UCo2Ge2 in I4/mmm, (103) surface, slab: large by r²SCAN => E_ads(O) from r2SCAN -1.06 eV
HfMn(111) surface in Fd-3m, cubic by r²SCAN => E_ads(O) from r2SCAN -3.64 eV, E_ads(N) from r2SCAN -3.01 eV, E_ads(N) − E_ads(O) (r2SCAN) 0.63 eV
Pt3Ge2 in Pnma by r²SCAN => E_ads(O) from r2SCAN 1.20 eV, E_ads(H) − E_ads(O) (r2SCAN) -1.60 eV
NbMnCo4 in F-43m, (111) surface by r²SCAN => E_ads(O) from r2SCAN -1.709 eV
La2Au5Sn3(001) surface in C2/c, monoclinic by r²SCAN => E_ads(O) from r2SCAN -0.421 eV, r²SCAN adsorption energy of OOH 2.15 eV, E_ads(O) − E_ads(OOH) (r²SCAN) -2.57 eV
Ag2SiTe2Se(100) surface in Imm2, orthorhombic by r²SCAN => E_ads(O) from r2SCAN 0.335 eV, r²SCAN adsorption energy of OOH 2.45 eV, E_ads(O) − E_ads(OOH) (r²SCAN) -2.11 eV
FeGa(0001) surface in P6/mmm, hexagonal by r²SCAN => E_ads(O) from r2SCAN -0.929 eV
Th2Ir2Si in C2/c, (101) surface by r²SCAN => E_ads(O) from r2SCAN -2.72 eV, E_ads(C) from r2SCAN 1.58 eV, E_ads(C) − E_ads(O) (r2SCAN) 4.299 eV
Sc2W3Si4(010) surface in Pnma, orthorhombic by r²SCAN => E_ads(O) from r2SCAN -2.20 eV, E_ads(C) from r2SCAN 1.89 eV, E_ads(C) − E_ads(O) (r2SCAN) 4.08 eV
Pd20Te7 in R-3 by r²SCAN (remark: +1.80 eV on another face) => E_ads(O) from r2SCAN 1.59 eV
Fe3Pt4Ag(001) surface in P4/mmm, tetragonal by r²SCAN => E_ads(O) from r2SCAN 1.80 eV, E_ads(N) from r2SCAN 1.03 eV, E_ads(N) − E_ads(O) (r2SCAN) -0.768 eV
CaIrSn(101) surface in Pnma, orthorhombic by r²SCAN => E_ads(O) from r2SCAN -0.57 eV
A15 Ta3Sn by r²SCAN (remark: −2.97 eV on another face) => E_ads(O) from r2SCAN -3.258 eV
Nb4WSi3 in I4/mcm, slab: large by r²SCAN (remark: −3.49 eV on another face) => E_ads(O) from r2SCAN -2.891 eV
Nb6RuPd in Pm-3 by r²SCAN (remark: −3.27 eV and −3.09 eV on other faces) => E_ads(O) from r2SCAN -2.459 eV
Fe2B7(010) surface in Pbam, orthorhombic by r²SCAN => E_ads(O) from r2SCAN -1.541 eV
LaAl4(112) surface in I4/mmm, tetragonal by r²SCAN => E_ads(O) from r2SCAN -1.917 eV
HoAgBi2(112) surface in P4/nmm, tetragonal, slab: large by r²SCAN => E_ads(O) from r2SCAN -0.79 eV
SrPd4Te2(211) surface in P4_2/mnm, tetragonal by r²SCAN => E_ads(O) from r2SCAN 0.93 eV, r²SCAN adsorption energy of CO -1.59 eV, E_ads(O) − E_ads(CO) (r²SCAN) 2.515 eV
Ir2Pd in Immm, (013) surface, slab: large by r²SCAN => E_ads(O) from r2SCAN 0.37 eV
Sc3TaN4(01-18) surface in R-3m, rhombohedral by r²SCAN => E_ads(O) from r2SCAN -1.731 eV
Hf2Mn(311) surface in Fd-3m, cubic by r²SCAN => E_ads(O) from r2SCAN -4.00 eV, E_ads(N) from r2SCAN -4.09 eV, E_ads(N) − E_ads(O) (r2SCAN) -0.093 eV
1T-PdTe2(0001) surface, slab: large by r²SCAN => E_ads(O) from r2SCAN 1.929 eV
Ti2S3 in C2/m, (001) surface, slab: large by r²SCAN => E_ads(O) from r2SCAN -1.66 eV